[AM05] Mn3Fe3Sn2 (P-6m2), -3% biaxial strain in the (0001) plane: electronic density of states near the Fermi level (within about 0.2 eV) = 0.968 states/eV per atom, spin polarization near EF = 15.27 %, maximum local spin moment = 2.012 Bohr magnetons
[GGA-PBEsol] intermetallic MnCoNi6 (No. 12), (001) in-plane biaxial strain of +0.5%: electronic density of states near the Fermi level (within about 0.2 eV) = 1.326 states/eV per atom, spin polarization near EF = -64.01 %, maximum local spin moment = 3.123 Bohr magnetons